Calculated properties

Mo(110), with half a layer of O in threefold hollows (2×1), tricarbonyl(trimethylenemethane)ruthenium adsorbed on a full inhibitor layer of (dimethylamino)trimethylsilane (bound by SiMe3(NMe2) → SiC3H9* + C2H6N*; 1.1 per nm²), 1.82 nm² cell; r2SCAN+rVV10; nearest-neighbor distance from the molecule's H to surface Mo: 2.99 Å; height of the precursor Ru atom above the topmost heavy atom of the undisturbed layer: 1.6 Å; Bader net charge of the adsorbate: -0.02 e
β-Si3N4(0001) with 6.0 OH and 6.0 NH per nm², carrying the product of O-H* + Mo(MeCp)(CO)2(NO) → O-Mo(CO)2(NO)* + MeCpH, H2 adsorbed, 1.50 nm² cell; r2SCAN+rVV10 (remark: the precursor's own reaction is doubtful; the slab has a lower form); nearest-neighbor distance from the molecule's H to surface Mo: 2.03 Å; adsorption-induced strain of the molecule's most stretched H–H bond: 5 %; Bader net charge of the adsorbate: 0.00 e